Simulation summary

B₃NiV in Cmcm by r2SCAN meta-GGA → largest spin moment within a sphere 0.17 μB
La3AgO in Pnma by r2SCAN+rVV10 → states at the Fermi level per eV per atom of its element (La 5d) 0.86, states at the Fermi level per eV per atom of its element (La 4f) 0.080, states at the Fermi level per eV per atom of its element (Ag 4d) 0.080, states at the Fermi level per eV per atom of its element (O 2p) 0.028
CaMg₆MnO₈ in P4/mmm by r2SCAN+U → quadrupole coupling size (Mn) 13.4 MHz, highest NQR line (Mn) 4.02 MHz
cubic perovskite AlLaO₃ by r2SCAN meta-GGA → electron density of states mass 0.91 m_e, effective density of conduction states at 300 K 2.2e+19 per cm³, distance to the next conduction band 0.00 eV, hole mass 1.6 m_e, hole density of states mass 7.0 m_e, effective density of valence states at 300 K 4.7e+20 per cm³
Mo₂NiP₃ in C2/m by r2SCAN meta-GGA (remark: metallic, and in good metals electrons carry most of the heat) → bulk over shear modulus 1.88, longitudinal sound speed 7.08 km/s, transverse sound speed 3.95 km/s, mean sound speed 4.40 km/s, Debye temperature 543 K, minimum lattice thermal conductivity 1.4 W/(m K)
FeNi₄ in I4/m by r2SCAN meta-GGA → field gradient Vzz (Fe) 0.25 ×10²¹ V/m², field gradient's asymmetry (Fe) 0.00, field gradient Vzz (Ni) -1.73 ×10²¹ V/m², field gradient's asymmetry (Ni) 0.21, quadrupole coupling size (Ni) 6.79 MHz, highest NQR line (Ni) 3.42 MHz
Br₈In₂NaTl in R32 by r2SCAN+rVV10 → calculated band gap 3.4 eV
Hf2NiPd3Al2 in P3m1 by r2SCAN meta-GGA → absorption of a small sphere in water (400 to 700 nm) 14 μm²/μm³, absorption of a small sphere in water (700 to 1350 nm) 8.1 μm²/μm³
Ag₂S₂Se₂SiSr in C2 by r2SCAN meta-GGA → bulk over shear modulus 2.56, longitudinal sound speed 3.69 km/s, transverse sound speed 1.87 km/s, mean sound speed 2.10 km/s, Debye temperature 218 K, minimum lattice thermal conductivity 0.50 W/(m K)
HfNi₉Sc₂ in P6₃/mmc by r2SCAN meta-GGA → states at Fermi level with spin-orbit coupling 0.86 per eV per atom, cohesive energy with spin-orbit coupling 5.00 eV/atom
Cu₈Ge in I4/mmm by r2SCAN meta-GGA → elastic constant (C11) 253 GPa, elastic constant (C12) 80.9 GPa, elastic constant (C13) 135 GPa, elastic constant (C33) 194 GPa, elastic constant (C44) 75.1 GPa, elastic constant (C66) 17.1 GPa
Mn17S18 in R-3m by r2SCAN meta-GGA → states at the Fermi level 0.41 per eV per atom
Th2OsInPb in P21/m by r2SCAN meta-GGA → resistivity times mean free path along worst axis 33.9 ×10⁻¹⁶ Ω m²
CaFeGe₂Mn in I4̄m2 by r2SCAN meta-GGA → calculated band gap 0.0 eV
AuC₂GeV₄ in P6̄m2 by r2SCAN meta-GGA → shear modulus 87.6 GPa, Young's modulus 229 GPa, Poisson ratio 0.31, density 8.55 g/cm³, hydrostatic bulk modulus 201 GPa, universal anisotropy index 0.02
Ba2CuZn6Ga in R-3m by r2SCAN meta-GGA → reflectance (450 nm) 60 %, reflectance (550 nm) 60 %, reflectance (633 nm) 61 %, reflectance (650 nm) 62 %
CoGe₂RhV₂ in Pm by r2SCAN meta-GGA → distance to the next valence band 0.01 eV
Al₃Ca₃O₁₄SbSi₂ in P321 by r2SCAN meta-GGA → bulk over shear modulus 2.37, longitudinal sound speed 7.10 km/s, transverse sound speed 3.69 km/s, mean sound speed 4.13 km/s, Debye temperature 539 K, minimum lattice thermal conductivity 1.5 W/(m K)
BBi₂Sc₄ in I4/mmm by r2SCAN meta-GGA → elastic constant (C11) 157 GPa, elastic constant (C12) 22.7 GPa, elastic constant (C13) 25.5 GPa, elastic constant (C33) 161 GPa, elastic constant (C44) 23.6 GPa, elastic constant (C66) 43.8 GPa
In₃MgPt₁₂ in P4/mmm by r2SCAN meta-GGA → bulk modulus 216 GPa
Ag₄Ga₅Zn in C2/m by r2SCAN meta-GGA → unscreened plasma energy of free electrons 6.78 eV, least unscreened plasma energy over polarisations 5.94 eV, lowest plasmon 10.95 eV, plasmonic quality −ε1/ε2 at 633 nm 1.2, sunlight absorbed by an opaque piece 21 %, daylight through a 10 nm film 19 %
YBiSe3 in P21/m by r2SCAN+rVV10 shifted to the HSE06 gap → refractive index at long wavelengths 3.03, electronic permittivity 9.17, refractive index at 589 nm 3.63, birefringence at long wavelengths 0.231, birefringence at 589 nm 0.422, onset of direct absorption at 1 per μm 2.02 eV
NaLaTeS in R-3m by r2SCAN+rVV10 shifted to the HSE06 gap → refractive index at long wavelengths 2.35, electronic permittivity 5.54, refractive index at 589 nm 2.51, birefringence at long wavelengths 0.008, birefringence at 589 nm 0.016, Abbe number 12
Ho₂O₇Ti₂ in Fd3̄m by r2SCAN meta-GGA → electrons per atom (filled shells, Ho 5d) 1.1, band centre from the valence band top (filled shells, Ho 5d) -3.02 eV, electrons per atom (filled shells, Ti 3d) 1.9, band centre from the valence band top (filled shells, Ti 3d) -3.23 eV, electrons per atom (filled shells, O 2p) 4.9, band centre from the valence band top (filled shells, O 2p) -2.27 eV
Yb2Te5O13 in P-1 by r2SCAN+rVV10 → electrons per atom (filled shells, Te 5p) 1.9, band centre from the valence band top (filled shells, Te 5p) -4.33 eV, electrons per atom (filled shells, O 2p) 5.0, band centre from the valence band top (filled shells, O 2p) -2.78 eV
Zr2Co in C2/m by r2SCAN meta-GGA → mean Bader basin volume (Zr) 18.2 Å³, mean Bader basin volume (Co) 19.8 Å³
Pd₂Sc in C2/m by r2SCAN meta-GGA → interband ε2 (3 eV) 15, interband ε2 (5 eV) 9.4
Ba₂PtSi in R3m by r2SCAN+rVV10 → mean Bader basin volume (Ba) 46.8 Å³, mean Bader basin volume (Pt) 29.4 Å³, mean Bader basin volume (Si) 22.2 Å³
BaO₂Zn in Cmcm by r2SCAN meta-GGA → field gradient Vzz (Ba) 4.97 ×10²¹ V/m², field gradient's asymmetry (Ba) 0.78, quadrupole coupling size (Ba) 28.4 MHz, highest NQR line (Ba) 15.6 MHz, field gradient Vzz (Zn) -1.73 ×10²¹ V/m², field gradient's asymmetry (Zn) 0.48
LiBH₄·H₂O in P2₁/c by r2SCAN+rVV10 → shear modulus 5.4 GPa, Young's modulus 14.4 GPa, Poisson ratio 0.33, density 0.83 g/cm³, hydrostatic bulk modulus 12.9 GPa, universal anisotropy index 1.7
CdLaNaTe₃ in Cmcm by r2SCAN+rVV10 → calculated least direct gap with spin-orbit coupling 1.70 eV
CaFe₃N₃ in P2₁/m by r2SCAN shifted to the HSE06 gap → calculated onset above band gap 0.15 eV, onset of direct absorption at 10 per μm 1.25 eV, direct absorption at 589 nm 41 per μm, efficiency of an ideal solar cell 0.5 μm thick by direct absorption 27.7 %